Computed values

| crystal | space group | method | atomic volume [Å³ per atom] |
|---|---|---|---|
| RhCo4 | R-3m | HSE06 hybrid DFT | 12 |
| Lu3ScC2F4 | Cm, #8 | rVV10 | 15 |
| Na2HgSiTe4 | I-42m, #121 | MS2 | 35 |
| Cu2HgSiSe4 | I-42m, #121 | BEEF-vdW | 24 |